## GaAs, H–Ga defect pair (H<sub>i</sub>–Ga<sub>As</sub>), charge 0, spin 1/2, about Cs symmetry, nucleus: As with 4 Ga at 2.44 to 2.47 Å, 3.95 Å from the atom with the most spin, mean of 2 alike
r2SCAN on HSE06 geometries results
net spin within the atom's Voronoi cell: 0.038 electrons

## GaN, H–Sn defect pair (H<sub>i</sub>–Sn<sub>Ga</sub>), charge +1, spin 1/2, about Cs symmetry, nucleus: Sn with 3 N at 2.07 to 2.08 Å, part of the defect and with the most spin
r2SCAN on HSE06 geometries results
remark: this charge is never the stable one
net spin within the atom's Voronoi cell: 0.386 electrons

## monoclinic HfO<sub>2</sub> [P2<sub>1</sub>/c], Sc–F defect pair (Sc<sub>Hf</sub>–F<sub>O</sub>), charge -1, spin 1/2, on the O site with 3 Hf at a mean 2.08 Å, about C1 symmetry, nucleus: F with 1 Sc at 2.19 Å and 2 Hf at 2.19 to 2.23 Å, part of the defect, 2.19 Å from the atom with the most spin
r2SCAN on HSE06 geometries results
net spin within the atom's Voronoi cell: 0.009 electrons

## GaP, substitutional As on the Ga site, charge -1, spin 1/2, about C3v symmetry, nucleus: Ga with 4 P at 2.35 to 2.36 Å, 6.97 Å from the atom with the most spin, mean of 3 alike
DD-PBE0 on HSE06 geometries results
remark: a mean over unlike nuclei or directions
net spin within the atom's Voronoi cell: 0.006 electrons